Calculated properties

Task: estimate the LDA result for NiAs-type PdSb (ε_biax = +3% in the (0001) plane, all other strains zero).
Answer: electronic density of states near the Fermi level (within about 0.2 eV) 0.505 states/eV per atom, Fermi velocity averaged over the Fermi surface 7.597 10⁵ m/s, strain-induced change in total energy 28.74 meV/atom and average in-plane normal stress (+ tensile, − compressive) 6.903 GPa

Q: What does LDA give for Cu2MoRu (P4/mmm) (on the lattice of Ti2MoRu)?
A: The electronic density of states near the Fermi level (within about 0.2 eV) is 0.979 states/eV per atom and the Fermi velocity averaged over the Fermi surface is 3.525 10⁵ m/s.

Task: estimate the optB88-vdW result for Zr₂VCN₂ (P3m1).
Answer: electronic density of states near the Fermi level (within about 0.2 eV) 0.418 states/eV per atom

Task: estimate the PBE result for the Sr-Zn compound SrZn₅ (P6/mmm).
Answer: electronic density of states near the Fermi level (within about 0.2 eV) 0.400 states/eV per atom

Q: What does rSCAN give for alpha-Zr?
A: The electronic density of states near the Fermi level (within about 0.2 eV) is 0.853 states/eV per atom and the Fermi velocity averaged over the Fermi surface is 3.784 10⁵ m/s.

Task: estimate the r2SCAN result for the Ti-Ru-Al compound Ti₂RuAl₅ (P4/mmm).
Answer: electronic density of states near the Fermi level (within about 0.2 eV) 0.799 states/eV per atom

Task: estimate the RPBE result for B2 CuZn (8 GPa).
Answer: electronic density of states near the Fermi level (within about 0.2 eV) 0.249 states/eV per atom, Fermi velocity averaged over the Fermi surface 13.49 10⁵ m/s, polarization-averaged intraband plasma energy 9.682 eV and orientation-averaged ρλ product 7.137 10⁻¹⁶ Ω m²

Task: estimate the PBE result for D022 NbAl3 (I4/mmm) (-2% uniaxial strain along [110]).
Answer: electronic density of states near the Fermi level (within about 0.2 eV) 0.133 states/eV per atom, strain-induced change in total energy 6.280 meV/atom and uniaxial stress σ (positive in tension) -6.414 GPa

Q: What does PBEsol give for the Ru-Rh compound RuRh (P-3m1)?
A: The electronic density of states near the Fermi level (within about 0.2 eV) is 0.987 states/eV per atom, the Fermi velocity averaged over the Fermi surface is 4.667 10⁵ m/s, the polarization-averaged intraband plasma energy is 7.518 eV, the intraband plasma energy for polarisation parallel to the basal plane is 7.990 eV, the Drude plasma frequency for light polarized along c is 6.472 eV and the orientation-averaged ρλ product is 4.998 10⁻¹⁶ Ω m².

Q: What does BLYP give for niobium silicide (Nb₂Si) (P-3m1)?
A: The electronic density of states near the Fermi level (within about 0.2 eV) is 0.557 states/eV per atom and the Fermi velocity averaged over the Fermi surface is 5.409 10⁵ m/s.

Q: What does r2SCAN give for the Ni-Ru-Al compound NiRuAl₂ (P4/mmm)?
A: The electronic density of states near the Fermi level (within about 0.2 eV) is 0.329 states/eV per atom and the Fermi velocity averaged over the Fermi surface is 5.562 10⁵ m/s.

Task: estimate the PBE result for SbBN₂ (P-4m2) (remark: doubtful: it relaxed to a cell whose proportions differ from the given one's by over 8%).
Answer: electronic density of states near the Fermi level (within about 0.2 eV) 0.547 states/eV per atom and Fermi velocity averaged over the Fermi surface 3.918 10⁵ m/s